First-principles data

We ran rev-vdW-DF2 on a neutral N interstitial in La3Sc2Ge3 (space group P63/mcm) (32-atom cell, from the pure elements) (remark: doubtful: it includes the strain energy of another functional's geometry) and found that its energy of formation is -3.17 eV.